ordered Ga$_{0.5}$Al$_{0.5}$Sb (R3m) | r2SCAN meta-GGA | mean atomic volume 29 Å³/atom
Pt-Au compound PtAu$_{4}$ (Immm) | DFT (PBE) | density of states within about 0.2 eV of the Fermi energy 0.356 states/eV per atom
Ti$_{2}$S$_{2}$SeTe (P3m1) | PBE+D3(BJ) | D$_{calc}$ 4.919 g/cm³ | mean distance to the closest neighbouring atom 2.513 Å | lattice parameter a 3.413 Å | unit cell dimension c 24.52 Å | mean Ti-site bond distance (CN = 6) 2.550 Å
GeSb$_{2}$SeTe$_{3}$, ultrathin sheet, -2.4% biaxial strain in its plane | RPBE (remark: doubtful) | conduction band minimum below the vacuum level 4.1 eV
laurite (ruthenium(IV) sulfide) | DFT (PBEsol) | effective mass of electrons 0.34 m₀
MnP-type nickel monosilicide (Pnma), +2.4% biaxial strain in the (001) plane | MACE-MPA-0 (machine-learned potential) | strain-induced change in total energy 10.07 meV per atom | mean in-plane stress (negative in compression) 5.316 GPa
HgTe (mercury(II) telluride) (P3$_{2}$21), +2% biaxial strain in the (0001) plane | DFT (PBE) | theoretical band-gap energy 0.8 eV; vs expt.: unstrained HgTe (phase not stated): band gap = 0.0 eV (zero-gap material)
Ti$_{3}$C$_{2}$Al MAX phase | DFT (PBE) (remark: doubtful: it includes the strain energy of another functional's geometry) | E$_{f}$ -0.8 eV atom⁻¹
HfZrGe2O8 (I-4) | WC (remark: doubtful: it includes the strain energy of another functional's geometry) | E$_{f}$ -2.7 eV atom⁻¹
SrCuOS (Pmmm) | DFT (PBE) (remark: doubtful) | density of states within about 0.2 eV of the Fermi energy 0.313 states/eV per atom
Ag3SbO3 (R3c) | MACE-MPA-0 (machine-learned potential) | polycrystalline shear modulus in the Voigt-Reuss-Hill approximation 13.77 GPa | Young's modulus (Voigt–Reuss–Hill average) 38.14 GPa | elastic modulus C$_{11}$ 60.55 GPa | elastic modulus C$_{12}$ 38.77 GPa | elastic modulus C$_{13}$ 58.73 GPa | elastic modulus C$_{33}$ 125.5 GPa
luzonite-type In$_{0.75}$Ga$_{0.25}$As (P$\bar{4}$3m), -4.5% uniaxial strain along [110], other dimensions held | DFT-LDA | strain-induced change in total energy 18.69 meV per atom | uniaxial stress (+ tensile, − compressive) -5.326 GPa
LiLa4AuO8 (Cmmm), +4.5% uniaxial strain along [001], other dimensions held | DFT (PBEsol) | mean distance to the closest neighbouring atom 2.246 Å | shortest Au–X distance (X in the first shell) 2.025 Å | first-shell Au bond distance (max.) 2.025 Å
SnReS$_{2}$Se$_{2}$ (Cm) | rVV10 | E$_{f}$ -0.3 eV atom⁻¹
Sm-La compound SmLa (R$\bar{3}$m), -0.75% uniaxial strain along [1-100] | DFT (PBE) | magnetization M 3.3 Bohr magnetons per atom
Y2VPO8 (I-4m2), -1% biaxial strain in the (001) plane | B3LYP | theoretical minimum direct band gap 4.865 eV
ScCuTe$_{2}$ (scandium copper telluride) (P3m1), +2% uniaxial strain along [11-20], other dimensions held | GW (G₀W₀@PBE) | theoretical minimum direct band gap 1.570 eV
Fe$_{6}$GaAs (iron gallium arsenide) (P$\bar{6}$m2), spins alternating (0001) planes | SCAN | magnetization M 0.1 Bohr magnetons per atom
TiVO$_{4}$ (titanium vanadium oxide), ultrathin sheet, +1.6% biaxial strain in its plane | DFT (PBE) | workfunction 6.3 eV
W$_{2}$Mo$_{2}$S$_{7}$Se (P3m1), +2% biaxial strain in the (0001) plane | DFT-LDA | theoretical minimum direct band gap 0.839 eV
Heusler TiRu$_{2}$Al (Fm$\bar{3}$m) | MACE-MPA-0 (machine-learned potential) | mean atomic volume 14 Å³/atom
CrFeCl4 (Cm), on the lattice of CrFeBr4 | rev-vdW-DF2 | density of states within about 0.2 eV of the Fermi energy 0.767 states/eV per atom | spin polarization ratio near the Fermi energy -54.38 % | maximum local spin moment 3.645 μ_B
Cd4SbB3O10 (Cm) | DFT (PBE) | shortest O–X distance (X in the first shell) 1.380 Å | first-shell O bond distance (max.) 1.996 Å
FeNiSi2O6 (R-3) | DFT-LDA (remark: doubtful) | magnetization M 0.2 Bohr magnetons per atom
CoZn2Ta2O8 (C2/c) | PBE+U | maximum local spin moment 2.740 μ_B
ordered Ge$_{0.75}$Si$_{0.25}$ (R3m) | DFT (PBE) | theoretical band-gap energy 0.2 eV
Mg$_{2}$CdAsP (Pmm2), -3.6% uniaxial strain along [010] | DFT (PBEsol) | mean atomic volume 20 Å³/atom
CdI$_{2}$ (cadmium diiodide), ultrathin sheet, +1% biaxial strain in its plane | PW91 | m$_{h}$* (harmonic average over directions) 0.686 m₀ | strain-induced change in total energy 0.878 meV per atom | avg. in-plane σ$_{2D}$ (tension > 0) 0.316 N/m
MgMnZnN$_{3}$ (magnesium manganese zinc nitride) (Cc), spins alternating (001) planes | DFT (PBE) | magnetization M 0.0 Bohr magnetons per atom
CoZnRhO4 (P4122) | PBE+U | E$_{f}$ -1.4 eV atom⁻¹
AuSbS$_{2}$ (C2/m) | DFT (PBE) | lattice parameter a 7.004 Å | unit-cell parameter b 3.875 Å | unit cell dimension c 7.362 Å | D$_{calc}$ 7.205 g/cm³ | mean distance to the closest neighbouring atom 2.641 Å | angle between the a and c axes of the conventional cell 118.0 deg
Ge$_{3}$Hf$_{3}$N$_{8}$ (R3) | RPBE | theoretical band-gap energy 1.2 eV